Computed values

Crystal & Case & Method & Remark & Result \\
\hline
reaction SiH3CH3* → SiH2CH3* + H* on Si-terminated CoSi2(111) precovered with 2.7 Me-amd per nm² & 1.49 nm² cell, Me-amd: N,N'-dimethylacetamidinate & harmonic transition-state theory on r2SCAN+rVV10//rev-vdW-DF2 & the same calculation in rev-vdW-DF2 missed its lab check on clean surfaces' barriers; the layer rearranges into a lower form than its reference; the layer has a lower arrangement that the search missed; counts from the reactant's rearranged layer; the top may be too high, as its layer is in a higher form than the reactant's & log10 of the forward rate constant in s⁻¹ (200 °C) 4.6; log10 of the forward rate constant in s⁻¹ (300 °C) 5.7; log10 of the forward rate constant in s⁻¹ (400 °C) 6.4 \\
reaction Ru(C6H6)(chd)* + O* → Ru(chd)* + cyclo[CH(O)CHCHCHCHCH]* on Ru(10-15) & chd: 1,3-cyclohexadiene & harmonic transition-state theory on r2SCAN+rVV10//rev-vdW-DF2 & the same calculation in rev-vdW-DF2 missed its lab check on barriers; an adsorbate's ring lies on the surface, and has nearly left its metal; an earlier saddle may be higher & log10 of the forward rate constant in s⁻¹ (200 °C, per site at unit coverages) -13.4; log10 of the forward rate constant in s⁻¹ (300 °C, per site at unit coverages) -8.7; log10 of the forward rate constant in s⁻¹ (400 °C, per site at unit coverages) -5.5 \\
ligand loss from adsorbed Mo(N(CH$_3$)$_2$)4 to adsorbed Mo(N(CH$_3$)$_2$)3 plus adsorbed N(CH$_3$)$_2$ on the (321) face of molybdenum precovered with 7.2 C per nm² & 1.67 nm² cell & harmonic transition-state theory on optB88-vdW//rev-vdW-DF2 & the same calculation in rev-vdW-DF2 missed its lab check on clean surfaces' barriers; the surface itself rearranges; an adsorbed state may be short-lived & log10 of the forward rate constant in s⁻¹ (200 °C) 12.0; log10 of the forward rate constant in s⁻¹ (300 °C) 12.2; log10 of the forward rate constant in s⁻¹ (400 °C) 12.4 \\
the reaction Ir(CH2CHCH2)(CO)3* → Ir(CH2CHCH2)(CO)2* + CO* on Ir(211) precovered with 2.2 CH2CHCH2 per nm² & 1.82 nm² cell & harmonic transition-state theory on rev-vdW-DF2 & this method missed its lab check on clean surfaces' barriers; it may split as it lands; may be too fast, as any rise to the separated fragments isn't counted & log10 of the forward rate constant in s⁻¹ (200 °C) 9.4; log10 of the forward rate constant in s⁻¹ (300 °C) 9.7; log10 of the forward rate constant in s⁻¹ (400 °C) 10.0 \\
splitting of CHCCCHCO* into co-products CHCCCH* and CO* on the (100) face of rhodium & - & harmonic transition-state theory on r2SCAN+rVV10//rev-vdW-DF2 & the same calculation in rev-vdW-DF2 missed its lab check on barriers & log10 of the forward rate constant in s⁻¹ (200 °C) 7.0; log10 of the forward rate constant in s⁻¹ (300 °C) 8.2; log10 of the forward rate constant in s⁻¹ (400 °C) 9.1; log10 of the backward rate constant in s⁻¹ (300 °C, per site at unit coverages) -0.7 \\
Co(acac)3* + O* → Co(acac)2* + CH$_3$C(O)$_2$CHC(CH$_3$)O* on Co(0001) & acac: acetylacetonate & harmonic transition-state theory on rev-vdW-DF2 & this method missed its lab check on barriers; the barrier may be far too high, as the path may not begin at the reactant's lowest pose; DFT didn't follow the whole path & log10 of the forward rate constant in s⁻¹ (200 °C, per site at unit coverages) -6.3; log10 of the forward rate constant in s⁻¹ (300 °C, per site at unit coverages) -2.9; log10 of the forward rate constant in s⁻¹ (400 °C, per site at unit coverages) -0.5; log10 of the backward rate constant in s⁻¹ (300 °C, per site at unit coverages) 1.3 \\
Ni(CH$_3$N(CH$_2$)CH$_2$CH$_2$N(CH$_3$)CH$_3$)Cl$_2$(ad) → NiCl$_2$(ad) + CH$_3$N(CH$_2$)CH$_2$CH$_2$N(CH$_3$)CH$_3$(ad) on NiAl(100) (Al-terminated) & - & harmonic transition-state theory on rev-vdW-DF2 & this method missed its lab check on barriers & log10 of the forward rate constant in s⁻¹ (200 °C) 6.8; log10 of the forward rate constant in s⁻¹ (300 °C) 8.2; log10 of the forward rate constant in s⁻¹ (400 °C) 9.2; log10 of the backward rate constant in s⁻¹ (300 °C, per site at unit coverages) 9.6 \\
decomposition of CH$_3$I* into CH$_3$* and I* over the Mo/Si-terminated (110) facet of MoSi$_2$ in its tetragonal phase & - & harmonic transition-state theory on optB88-vdW//rev-vdW-DF2 & the same calculation in rev-vdW-DF2 missed its lab check on barriers & log10 of the forward rate constant in s⁻¹ (200 °C) 6.3; log10 of the forward rate constant in s⁻¹ (300 °C) 7.4; log10 of the forward rate constant in s⁻¹ (400 °C) 8.2; log10 of the backward rate constant in s⁻¹ (300 °C, per site at unit coverages) -0.7; log10 of the reaction probability per collision from the gas (300 °C) -0.1 \\
the reaction Ti(CH3)Cl* → Ti(CH3)* + Cl* on Al-terminated Al3Ti(110) precovered with 5.7 Al(CH3) per nm² & 1.4 nm² cell & harmonic transition-state theory on optB88-vdW//rev-vdW-DF2 & the same calculation in rev-vdW-DF2 missed its lab check on clean surfaces' barriers; the layer has a lower arrangement that the search missed; the barrier may be too high, as the path starts above the reactants' lowest state; the layer rearranges into a higher form than its reference, and a lower one may exist; the search may have missed a lower arrangement of the layer & log10 of the forward rate constant in s⁻¹ (200 °C) 3.8; log10 of the forward rate constant in s⁻¹ (300 °C) 5.4; log10 of the forward rate constant in s⁻¹ (400 °C) 6.5 \\
H–O bond scission of OH* to H* + O* over the Hf/N termination of HfN(100) & - & harmonic transition-state theory on r2SCAN+rVV10//rev-vdW-DF2 & the same calculation in rev-vdW-DF2 missed its lab check on barriers; the barrier may be too low, as DFT didn't follow the whole path & log10 of the forward rate constant in s⁻¹ (200 °C) -3.3; log10 of the forward rate constant in s⁻¹ (300 °C) -0.8; log10 of the forward rate constant in s⁻¹ (400 °C) 1.0; log10 of the backward rate constant in s⁻¹ (300 °C, per site at unit coverages) -1.2 \\
the reaction SiH2Cl2* → SiH2Cl* + Cl* on Si-terminated C54-TiSi2(111) precovered with 15.4 F per nm² & 1.36 nm² cell & harmonic transition-state theory on r2SCAN+rVV10//rev-vdW-DF2 & the same calculation in rev-vdW-DF2 missed its lab check on clean surfaces' barriers; the surface itself rearranges; the layer rearranges into a lower form than its reference; the layer has a lower arrangement that the search missed; counts from the reactant's rearranged layer; may include a further rebuilding of the surface & log10 of the forward rate constant in s⁻¹ (200 °C) -5.8; log10 of the forward rate constant in s⁻¹ (300 °C) -2.8; log10 of the forward rate constant in s⁻¹ (400 °C) -0.8 \\
reaction Ru(Me-amd)(CO)2* → Ru(Me-amd)(CO)* + CO* on Al/Ru-terminated RuAl(110) & Me-amd: N,N'-dimethylacetamidinate & harmonic transition-state theory on rev-vdW-DF2 & this method missed its lab check on barriers; an earlier saddle may be higher & log10 of the forward rate constant in s⁻¹ (200 °C) 8.6; log10 of the forward rate constant in s⁻¹ (300 °C) 9.1; log10 of the forward rate constant in s⁻¹ (400 °C) 9.5; log10 of the backward rate constant in s⁻¹ (300 °C, per site at unit coverages) 7.9 \\
reaction Cu(hfac)(vtms)* → Cu(CF3C(O)CC(CF3)O)(vtms)* + H* on Al-terminated θ-CuAl2(001) precovered with 1.6 hfac per nm² & 1.83 nm² cell, hfac: hexafluoroacetylacetonate, vtms: vinyltrimethylsilane, SiC5H12 & harmonic transition-state theory on RPBE//rev-vdW-DF2 & the surface itself rearranges; the layer rearranges into a higher form than its reference, and a lower one may exist; may be too fast, as any rise to the separated fragments isn't counted; the reactant is unbound in this method, so this means little & log10 of the forward rate constant in s⁻¹ (200 °C) -15.1; log10 of the forward rate constant in s⁻¹ (300 °C) -10.2; log10 of the forward rate constant in s⁻¹ (400 °C) -6.8 \\
the reaction SiH3CH3* → CH3* + SiH3* on Ni/Si-terminated NiSi(111) precovered with 1.9 dmap per nm² & 1.54 nm² cell, dmap: 1-dimethylamino-2-propoxide & harmonic transition-state theory on rev-vdW-DF2 & this method missed its lab check on clean surfaces' barriers; an adsorbed state may be short-lived; the layer has a lower arrangement that the search missed; a lower path, on which other bonds change too, may exist & log10 of the forward rate constant in s⁻¹ (200 °C) -6.6; log10 of the forward rate constant in s⁻¹ (300 °C) -3.5; log10 of the forward rate constant in s⁻¹ (400 °C) -1.3 \\
Cl loss from WCl$_6$* to form WCl$_5$* and Cl* on the Si-terminated (112) facet of tetragonal-phase WSi$_2$ already carrying 14.5 Si adatoms per nm² & 1.24 nm² cell & harmonic transition-state theory on RPBE//rev-vdW-DF2 & the layer rearranges into a lower form than its reference; an adsorbed state may be short-lived; the search may have missed a lower arrangement of the layer & log10 of the forward rate constant in s⁻¹ (200 °C) 12.5; log10 of the forward rate constant in s⁻¹ (300 °C) 12.5; log10 of the forward rate constant in s⁻¹ (400 °C) 12.5 \\